DFT results

Task: estimate the GGA-PBEsol result for LaY₅Sb₆ in C2/m, #12.
Answer: lowest zone-center optical phonon frequency (negative if imaginary) 68.55 cm⁻¹

Task: estimate the MACE-MPA-0 (machine-learned potential) result for HfNb₂C₃ in P3̄m1, #164.
Answer: lowest zone-center optical phonon frequency (negative if imaginary) 119.1 cm⁻¹

Task: estimate the GGA-PBEsol result for Ti₂Pd₂Sn in R3̄m, #166.
Answer: lowest zone-center optical phonon frequency (negative if imaginary) 95.60 cm⁻¹

Task: estimate the SevenNet-0 (machine-learned potential) result for InGa₂AlO₆ in C2/c, #15.
Answer: lowest zone-center optical phonon frequency (negative if imaginary) 75.04 cm⁻¹

Q: What does GGA-PBEsol give for Ag₂Cr₂SiS₆ in C2/m, #12 (remark: not the ground state)?
A: The lowest zone-center optical phonon frequency (negative if imaginary) is 14.66 cm⁻¹.

Q: What does rVV10 give for Sn2TeSe6 in C2/m?
A: The lowest zone-center optical phonon frequency (negative if imaginary) is 43.37 cm⁻¹.

Task: estimate the rVV10 result for CrMnSe₄ in P2/m, #10.
Answer: lowest zone-center optical phonon frequency (negative if imaginary) 101.5 cm⁻¹

Task: estimate the PET-OMat-S (machine-learned potential) result for ScMnGe in P4/nmm.
Answer: lowest zone-center optical phonon frequency (negative if imaginary) 121.0 cm⁻¹